compound & symmetry & theory & remark & excess enthalpy over a mechanical mixture of C2/m Y$_{2}$O$_{3}$ and C2/m In$_{2}$O$_{3}$ [meV per atom] \\
\hline
In$_{2}$Y$_{4}$O$_{9}$ & Cm, #8 & PBEsol & doubtful: the cell and its end members may not have kept one structure & 31.67 \\
In$_{4}$Y$_{2}$O$_{9}$ & Cm, #8 & r2SCAN+rVV10 & doubtful: it includes the strain energy of another functional's geometry & -4.458 \\